First-principles data

ordered Zr0.5Ti1.5Mo [P4/mmm] was studied in r2SCAN meta-GGA, where its formation energy equals 0.0 eV atom⁻¹.

Within r2SCAN meta-GGA, Cr3GaCN [P-3m1] is found to have a ρ × λ (worst axis) of 125 ×10⁻¹⁶ Ω m².